monoclinic hafnium(IV) oxide, defect pair of an interstitial N atom and Sn incorporated on the Hf sublattice, O site (3 × Hf, 2.04–2.14 Å), q = -1
functional: r2SCAN
net atomic charge from Bader analysis for one O atom 3.1 Å from the center of the defect: -1.34 e
net atomic charge from Bader analysis for one Hf atom 3.4 Å from the center of the defect: 2.65 e
O Bader charge averaged over 2 atoms located 3.4 Å from the center of the defect: -1.33 e
net atomic charge from Bader analysis for one Hf atom 3.6 Å from the center of the defect: 2.65 e
O Bader charge averaged over 2 atoms located 3.6 Å from the center of the defect: -1.33 e
net atomic charge from Bader analysis for one O atom 5.2 Å from the center of the defect: -1.30 e

quartz (silicon(IV) oxide) [#154], defect pair of Sn incorporated on the Si sublattice and S incorporated on the O sublattice, charge state 0
functional: r2SCAN
net atomic charge from Bader analysis for one O atom 2.4 Å from the center of the defect: -1.45 e
net atomic charge from Bader analysis for one O atom 2.5 Å from the center of the defect: -1.44 e
net atomic charge from Bader analysis for one Si atom 2.6 Å from the center of the defect: 3.12 e
net atomic charge from Bader analysis for one O atom 2.7 Å from the center of the defect: -1.42 e
O Bader charge averaged over 2 atoms located 3.2 Å from the center of the defect: -1.62 e
net atomic charge from Bader analysis for one Si atom 3.3 Å from the center of the defect: 3.22 e